{"formula": "amorphous InGaZnO4 quenched at 3 K/ps", "case": "O atom (bonded to 1 In, 1 Ga and 1 Zn; 2.76 Å from the defect) at an O vacancy holding two H (charge 0; as two H on metals; the missing O was bonded to 1 In, 1 Ga and 2 Zn; nearest metals Ga at 1.9 Å, Zn at 2.2 Å, In at 2.4 Å, Zn at 2.5 Å and Ga at 3.5 Å)", "xc": "LAK on r2SCAN geometries", "remark": "such values missed their lab check; a learned potential made the glass", "quadrupole coupling C_Q of ¹⁷O [MHz]": 4.97}